Calculated properties

[DFT-PBEsol] Heusler ZrCu2In (remark: without LO-TO splitting): top zone-centre optical mode = 193 cm^-1
[DFT-PBEsol] Na2CdZnP2 in P-6m2, hexagonal (remark: doubtful: the gap is so narrow that the bands may be inverted): hole effective mass (harmonic mean over directions) = 0.127 m₀
[PET-OMAD-S (machine-learned potential)] ordered AlAs0.25P0.75 in P3m1, trigonal: elastic stiffness constant C44 = 32.68 GPa, νH = 0.290, HV (empirical estimate) = 5.910 GPa, longitudinal acoustic velocity (polycrystalline average) = 6.974 km s⁻¹, transverse acoustic velocity vT in polycrystalline form = 3.794 km s⁻¹, Debye temperature (elastic) = 456.4 K
[DFT (r2SCAN)] YHf2B6 in P6/mmm: phonon-limited in-plane resistivity ρab at 300 K = 7.074 μΩ cm, phonon-limited resistivity along the c axis at 300 K = 8.409 μΩ cm, dimensionless electron–phonon coupling λel-ph = 0.227, electron mean free path λ (300 K) = 21.06 nm
[DFT-PBEsol] Al3Co4Si4 in I-43m, cubic: atomic volume = 14 Å3/atom
[mBJ] Zn4TaPN6 in Cm, monoclinic: conduction-band effective mass = 1.05 m₀
[DFT-PBEsol] ordered Mg0.75Zn0.25O in P-6m2, hexagonal, under 6 GPa: atomic volume = 11 Å3/atom
[hybrid DFT (HSE06)] LiHfRhGe in F-43m, cubic: theoretical bandgap = 2.0 eV